DFT results

Al2 Pt1 [Fm-3m], niobium diffusing by the vacancy mechanism, on Al's site, paired with a vacancy of Al by PBEsol on r2SCAN geometries (remark: the same calculation in r2SCAN missed its lab check) => activation energy of diffusion at a fixed vacancy concentration 1.06 eV
gaseous Ti(OtBu)4⁺, doublet, cation of: tetrakis(tert-butoxo)titanium by ωB97X-D3(BJ) => zero-point energy 13.757 eV
O vacancy holding one H in amorphous In-Mg oxide (In:Mg = 5:1), charge -1, with H bonded to In at 1.80 Å, In at 1.94 Å, and 2.36 Å from the nearest O by r²SCAN (remark: a learned potential made the glass; this method's wavenumbers just missed their lab check) => highest harmonic wavenumber of H 1705 cm-1, Bader charge of H -0.43 e
single Cd atom on a pristine 2D GaS sheet, one monolayer thick and freestanding by RPBE on r2SCAN+rVV10 geometries (remark: the same calculation in r2SCAN+rVV10 missed its lab check) => binding energy (at its deepest site, against the free atom, positive if bound) -0.14 eV, energy relative to the free atom (at the transition state for passing through) 3.80 eV
B1 N1 [F-43m], struck B lattice atom, bonded to 4 N, 184-atom cell at 0 K, kicked about 3° off [100], 53° from pointing at a bonded neighbour, on a line that passes 0.2 Å from the B atom 3.6 Å ahead, one trajectory after a recoil of 35.7 eV by r2SCAN molecular dynamics => distance of the struck atom from its site (at 2.23 fs) 0.55 Å, distance of the struck atom from its site (at 3.14 fs) 0.76 Å, distance of the struck atom from its site (at 4.56 fs) 1.07 Å, distance of the struck atom from its site (at 7.15 fs) 1.61 Å, distance of the struck atom from its site (at 10.5 fs) 2.23 Å, distance of the struck atom from its site (at 15.46 fs) 2.76 Å
monoclinic HfO2 [P21/c], Ti on Hf's site next to interstitial F, charge -2, spin 1/2, about C1 symmetry, nucleus: Ti with 7 O at 1.97 to 2.39 Å, part of the defect and with the most spin by r2SCAN on HSE06 geometries (remark: transition-metal guests' couplings missed their lab check; the orbital term is left out, and may be large; in a test radical the isotropic part was over 25% off the all-electron value) => axial ⁴⁷Ti hyperfine coupling b (A∥ = a + 2b) 14.9 MHz
H adatom on Si-precovered (17.7 per nm²), Si-terminated Mo₃Si(110), 1.35 nm² cell by rev-vdW-DF2 (remark: this method missed its lab check on clean surfaces; the surface itself rearranges; the layer rearranges into a lower form than its reference; the search may have missed a lower arrangement of the layer) => formation energy (against H2(g)) -0.36 eV, change in adsorption energy from the clean surface (positive if weaker) -0.27 eV
uncoated AlN(10-10) substrate, ordered monolayer of the alcohol C8H18O (R-OH → RO* + H*, R = octyl, H* on a surface anion), 3.24 molecules per nm², 1 per cell by optB88-vdW on rev-vdW-DF2 geometries (remark: this kind of calculation missed its lab check; such changes were mostly too negative) => change in work function on coating (the step in the vacuum level, with no band bending) 0.09 eV
In₂O₃(111) (bixbyite, hydroxylated, bridging OH: 3.4 nm⁻²), adsorbed product of the step O-H* + MgCp2 → O-Mg(C5H5)* + CpH, coverage 0.56 per nm² by r2SCAN on r2SCAN+rVV10 geometries (remark: the product may have lower forms) => shift of the vacuum level by the adsorbate (relative to the adsorbate-free surface) 0.54 eV
α-quartz SiO₂ [P3₂21], Re_Si defect, charge 0, spin 1/2, about C2 symmetry, nucleus: Si with 4 O at 1.61 to 1.62 Å, 3.11 Å from the atom with the most spin, mean of 2 alike by DD-PBE0 on HSE06 geometries => net spin on the atom (in its Voronoi cell) 0.005 electrons
dissociation of adsorbed Al(CH₃CH(CH₂)CH₃)(ethylcyclopentadienyl) into adsorbed Al(CH₃CH(CH₂)CH₃) and adsorbed ethylcyclopentadienyl on the Al/Ir-terminated (110) surface of IrAl by harmonic transition-state theory on rev-vdW-DF2 (remark: this method missed its lab check on barriers; an adsorbate's ring lies on the surface, and has nearly left its metal) => log10 of the forward rate constant in s⁻¹ (200 °C) 10.4, log10 of the forward rate constant in s⁻¹ (300 °C) 11.0, log10 of the forward rate constant in s⁻¹ (400 °C) 11.3
amorphous-phase ZnSnO₃, reaction Sn-O + HF → Sn-F + H-O of one molecule with one Sn-O bond, at one 2.05 Å bond picked for a low transition state, with the attacked Sn bonded to 6 O, and the leaving O to 3 Sn at angles of 109° and 144° to the bond by transition-state theory on r2SCAN+rVV10 (remark: not checked against measurements; a learned potential made the glass; rough, as the saddle's unstable mode wasn't resolved; the attacked bond doesn't fully break; no tunnelling or back reaction) => log10 of the prefactor in s⁻¹ (including the zero-point term, 25 °C) 13.4, log10 of the prefactor in s⁻¹ (including the zero-point term, 400 °C) 13.0, log10 of the prefactor in s⁻¹ (including the zero-point term, 900 °C) 12.9